DFT (PBEsol) gives orthorhombic Sc5InN6 (Cmmm) ((001) in-plane biaxial strain of -1%) a lattice constant a of 4.452 Å, a lattice constant b of 13.38 Å, a lattice constant c of 4.524 Å, a density of 5.223 g/cm³, a mean distance to the nearest neighbour of 2.197 Å and a shortest distance from Sc to its first shell of neighbours of 2.151 Å.
SevenNet-l3i5 (machine-learned potential) gives orthorhombic PbAl2ZrO6 (Imm2) (-4.5% (010) biaxial strain, out-of-plane dimension fixed) an energy relative to the unstrained cell of 60.84 meV/atom and a mean in-plane stress, positive in tension of -22.09 GPa.
hybrid DFT (HSE06) predicts that YInSi2O7 (C2) has a calculated smallest direct gap of 5.243 eV.
vdW-DF-C09 gives NaLiNb2O6 (R3) a mean electron effective mass of 1.51 m_e.
DFT (PBEsol) gives an ultrathin sheet of GeSc2S2Te2 (remark: doubtful) a work function of 5.42 eV.
PET-OMAD-S (machine-learned potential) predicts that trigonal GeSn2SSe2 (P3m1) has a volume of 23.9 Å³/atom.
DFT (PBEsol) predicts that Zn2Al3 (C2/m) (-1% biaxial strain in the (100) plane) has a volume of 15.4 Å³/atom.
DFT (r2SCAN) gives Li2NbBiSe6 (R-3) (remark: doubtful: it includes the strain energy of another functional's geometry) a formation energy of -0.58 eV/atom.
HSE06@PBE gives SnC (P63mc) a calculated band gap of 1.41 eV.
DFT (LDA) gives monoclinic YSc2InN4 (P2/m) (+3.6% (001) biaxial strain, out-of-plane dimension fixed) a calculated band gap of 0.69 eV.
HSE06@PBE predicts that BaSrHf2O6 (Cmmm) (+1.5% uniaxial strain along [100], other dimensions held) has a calculated band gap of 5.33 eV.
DFT (LDA) gives GeSiC2 (P-6m2) (-0.75% biaxial strain in the (0001) plane) a volume of 14.2 Å³/atom.